Ba6IrPt in R-3 by r2SCAN => V_zz at the Ba nucleus -8.10 ×10²¹ V/m², η of the EFG at Ba 0.37, Ba quadrupolar coupling magnitude 46.2 MHz, highest-frequency Ba NQR line 23.6 MHz
SnGeS2 in Pm by r2SCAN+rVV10 => minimum germanium–sulfur bond distance d_min 2.45 Å, minimum tin–sulfur bond distance d_min 2.59 Å
MnFe2F6 in P42/mnm by r2SCAN+U => hydrostatic pressure coefficient of the energy gap 9.7 meV/GPa, calculated dE_g/d ln V -1.00 eV, calculated direct band gap deformation potential ∂E_g,dir/∂ln V -1.53 eV, logarithmic volume derivative of the magnetic moment 0.06, inverse volume compressibility 103 GPa
NaMgHg2F8 in C2/m by r2SCAN => minimum magnesium–fluorine bond distance d_min 2.00 Å, minimum mercury–fluorine bond distance d_min 2.13 Å, minimum sodium–fluorine bond distance d_min 2.20 Å